First-principles data

CoNi3Mn2 (P3m1, no. 156) was studied in MACE-MPA-0 (machine-learned potential), where its elastic constant C44 equals 72.48 GPa, its Poisson's ratio (Hill average) equals 0.294, its longitudinal speed of sound in a polycrystal equals 5.752 km/s, its transverse speed of sound in a polycrystal equals 3.107 km/s and its elastic Debye temperature equals 462.4 K.
C6Br4O6Ru2 (C2/m, no. 12) (P = 4 GPa) was studied in HSE06+D3, where its longest distance from Br to its first shell of neighbours equals 2.539 Å and its change in volume equals -17.90 %.
Within r2SCAN, ZrNiGe (P4/nmm, no. 129) (P = 10 GPa) is found to have a lattice constant a of 3.760 Å, a lattice constant c of 6.327 Å, a density of 8.264 g/cm³, a mean distance to the nearest neighbour of 2.511 Å, a shortest distance from Ge to its first shell of neighbours of 2.407 Å and a longest distance from Ge to its first shell of neighbours of 2.756 Å.
Zn5S3Se2 (R3m) (-0.75% uniaxial strain along [0001]) was studied in MACE-MPA-0+D3(BJ) (machine-learned potential), where its energy relative to the unstrained cell equals 0.412 meV/atom and its uniaxial stress, positive in tension equals -0.850 GPa.
Within LDA, Sc3Au4 (I4/mmm, no. 139) (fixed Sc3Cu4 cell) is found to have a density of states within about 0.2 eV of the Fermi level of 0.967 states/eV per atom.
Within LAK, Ga2SSeTe (Cm, no. 8) (remark: doubtful: it includes the strain energy of another functional's geometry) is found to have a formation energy of -0.6 eV per atom.
Within RPA@r²SCAN, Nb2Cr3Mo (R-3m, no. 166) is found to have a formation energy of 0.0 eV per atom.
Fe5Co2Ni (I4/mmm, no. 139) ((001)-plane biaxial strain: +1%) was studied in r2SCAN, where its volume equals 12 Å³ per atom.
MnCo4In3 (R-3m, no. 166) was studied in r2SCAN, where its density of states within about 0.2 eV of the Fermi level equals 0.884 states/eV per atom, its spin polarisation near the Fermi level equals -48.90 % and its largest spin moment on one atom equals 3.652 μB.
Within HSE12s, RuCoCuAl (P4mm, no. 99) (strained +4.5% in shear between [001] and [110]) (remark: doubtful: the run may have ended in a false, metastable or unconverged electronic or spin state) is found to have a density of states within about 0.2 eV of the Fermi level of 0.277 states/eV per atom, a spin polarisation near the Fermi level of -27.95 % and a largest spin moment on one atom of 1.863 μB.
Within LDA (VWN), Sc5Co4Sn (P4/mmm, no. 123) is found to have a net magnetic moment of 0.0 μB per atom.
Within HSE06, K2AuCuSe2 (C2/m, no. 12) ((010)-plane biaxial strain: -1.5%) is found to have a volume of 32 Å³ per atom.
CuSiS2Se (C2/m, no. 12) ((001)-plane biaxial strain: +2.4%) was studied in LDA, where its density of states within about 0.2 eV of the Fermi level equals 0.608 states/eV per atom.
Within HSE06, A15 V3Ge (strained +3.38% in shear between [001] and [110]) is found to have a density of states within about 0.2 eV of the Fermi level of 0.895 states/eV per atom, an energy relative to the unstrained cell of 0.903 meV/atom and a shear stress of 1.581 GPa.
Fe2Sb3 (R-3c) was studied in PBEsol, where its formation energy equals -0.1 eV per atom.
Within PET-OMat-S (machine-learned potential), Nb2TaVSn4Sb4 (I4mm, no. 107) is found to have a lowest optical phonon at the zone centre (negative if imaginary) of 54.09 cm⁻¹.
Within LDA (VWN), CaAt2 (P-3m1, no. 164) ((0001)-plane biaxial strain: +1%) is found to have a mean electron effective mass of 0.20 electron masses.
Within PBEsol, Ta3Mn8Mg (P3m1, no. 156) is found to have a calculated band gap of 0.0 eV.
Cd3Mg2SSe4 (R3m, no. 160) was studied in PBEsol, where its mean electron effective mass equals 0.12 electron masses.
Ge2ZrF8 (C2/m, no. 12) (uniaxially strained by +1% along [010], zero transverse strain) was studied in optB88-vdW, where its calculated smallest direct gap equals 4.443 eV.
NbCoSe2 (P-4m2) was studied in r²SCAN+rVV10, where its density of states within about 0.2 eV of the Fermi level equals 0.517 states/eV per atom, its mean Fermi velocity equals 2.430 10⁵ m/s, its spin polarisation near the Fermi level equals 33.61 %, its largest spin moment on one atom equals 1.354 μB and its orbital moment of the most magnetic element equals 0.044 μB.
KIrSe2 (P-3m1, no. 164) (fixed KIrS2 cell) was studied in HSE06, where its calculated smallest direct gap equals 2.256 eV, its shear modulus (Hill average) equals 45.78 GPa, its Young's modulus (Hill average) equals 121.2 GPa, its elastic constant C11 equals 186.1 GPa, its elastic constant C12 equals 102.2 GPa and its elastic constant C13 equals 79.67 GPa.
UPSe (P4/nmm, no. 129) was studied in SevenNet-l3i5 (machine-learned potential), where its formation energy equals -1.0 eV per atom.
Within LDA, CuFeS2 (P-4m2) (remark: doubtful) is found to have a density of states within about 0.2 eV of the Fermi level of 0.855 states/eV per atom and a mean Fermi velocity of 3.350 10⁵ m/s.